First-principles data

At the r²SCAN+rVV10 level, Pb(OH)2 [P21/m] shows a net magnetic moment μ of 0.0 Bohr magnetons per atom. At the PBEsol level, LaCuAsP [P4/nmm] shows a net magnetic moment μ of 0.0 Bohr magnetons per atom. According to r²SCAN+D4, MoBS3 [P-3m1] has a net magnetic moment μ of 0.0 Bohr magnetons per atom. According to r²SCAN, Na3ZnAlO4 [I222] has a net magnetic moment μ of 0.0 Bohr magnetons per atom. According to r²SCAN, NaBa2VO5 [Cc] has a net magnetic moment μ of 0.0 Bohr magnetons per atom. According to PBE, ThAu2Pb [Fm-3m] has a net magnetic moment μ of 0.0 Bohr magnetons per atom. According to r²SCAN, Mg8Pt4B [Fd-3m] has a net magnetic moment μ of 0.0 Bohr magnetons per atom. According to r²SCAN, LuMg3 [I-43m] has a net magnetic moment μ of 0.0 Bohr magnetons per atom. At the r²SCAN level, Rb2PtF6 [P-3m1] shows a net magnetic moment μ of 0.0 Bohr magnetons per atom. According to r²SCAN+rVV10, Cs2MgBr4 [I4/mmm] has a net magnetic moment μ of 0.0 Bohr magnetons per atom. At the PBE level, ScZrTe4 [P2/m] shows a net magnetic moment μ of 0.0 Bohr magnetons per atom. At the r²SCAN+rVV10 level, Be9Te6Se2Br2 [Cmm2] shows a net magnetic moment μ of 0.0 Bohr magnetons per atom.